Simulation summary

WC-type ZrSe (space group P-6m2), neutral antisite Se on the Zr sublattice (Se_Zr), 54-atom cell, Se-rich
functional: GGA-PBEsol
energy of formation: 1.3 eV

Al₈Rh₂Fe (space group Immm)
functional: r2SCAN meta-GGA
remark: not the ground state
net magnetic moment μ: 0.1 μ_B/atom

Al₄NiCoRu₂ (space group P4/mmm), neutral Ru-site vacancy (V_Ru) (site 2 of 2), 32-atom cell, from the pure elements
functional: GGA-PBEsol
energy of formation: 1.4 eV

Ga₂Sc₄CN (space group P-3m1), neutral interstitial H atom (Hᵢ), 32-atom cell, from the pure elements
functional: HSE06 hybrid DFT
remark: doubtful: it includes the strain energy of another functional's geometry
energy of formation: -0.4 eV

NiSi (space group Pmmn), In-for-Si substitution (In_Si), 1 in 16
functional: r2SCAN+SOC
density of electronic states g(E) within roughly 0.4 eV on either side of the Fermi level: 0.247 states/eV per atom

AgAuHf (100) surface (space group P4/nmm), 8.6 Å film
functional: TM
density of electronic states g(E) within roughly 0.2 eV on either side of the Fermi level: 0.672 states/eV per atom

Ni₂BaGe (space group P6₃/mmc)
functional: HSE06 hybrid DFT
density of electronic states g(E) within roughly 0.4 eV on either side of the Fermi level: 0.511 states/eV per atom

L12 TiPt3 (space group Pm-3m), (311) surface, 7.1 Å film
functional: r2SCAN+SOC
remark: doubtful: it includes the strain energy of another functional's geometry
surface energy: 2.4 J/m²

Ag₂MgGeTe₄ (space group I-42m)
functional: HSE06 hybrid DFT
calculated Eg: 0.8 eV

rhombohedral CuScO₂, Ta-for-Cu substitution (Ta_Cu), 1 in 7
functional: r2SCAN meta-GGA
substitutional energy: 1.1 eV

AcHO₂ (space group P2₁)
functional: GGA-PBEsol
remark: without LO-TO splitting
ω_max(Γ): 3277 1/cm

PtSnTi₂Se₈ (space group C2/m), free-standing 2D crystal, 2 layers
functional: HSE06+D3
calculated direct gap Eg,dir: 1.195 eV